1. tetragonal silicon disulfide in I-42d, -3% uniaxial strain parallel to [001]: HSEsol calculated smallest direct gap 4.241 eV
2. BiPO4 in Cmcm, at 8 GPa: r²SCAN (remark: doubtful: two programs disagree under PBEsol) static permittivity 28.5